[OFR2] InSb2Se4 (Cm, No. 8), Cm atomic arrangement (remark: doubtful: it includes the strain energy of another functional's geometry): total energy minus that of the C2/m configuration in which 40% of pairs are unlike = -0.563 meV/atom